{"formula": "BaPbSn2O6", "sg": "R32", "xc": "LC-ωPBE", "calculated Eg^dir [eV]": 8.743}